First-principles data

r2SCANh, of the electrons alone, at long wavelengths run on Cd2SnSiP4 (I-4) finished: n_max − n_min = 0.002, refractive index = 3.062
AMSET without the carriers' screening of phonons (r2SCAN's bands fitted to HSE06's, with spin-orbit coupling) run on Ga2TeSe2 (I41md), temperature: 900, bands: hse06, carriers: electrons, doping: 19 finished: μ_n at 900 K from AMSET = 17 cm²/Vs, second-best-axis μ_n at 900 K computed with AMSET = 17 cm²/Vs, POP share of the total electron scattering rate at 900 K (pure crystal) = 96 %, polar optical phonon scattering rate of electrons in the pure crystal at 900 K = 184.0 per ps, AMSET carrier mobility at an n-type doping level of 10¹⁹ cm⁻³ and T = 900 K = 15 cm²/Vs, electrical conductivity σ calculated with AMSET for 10¹⁹ cm⁻³ electron doping at 900 K = 25 S/cm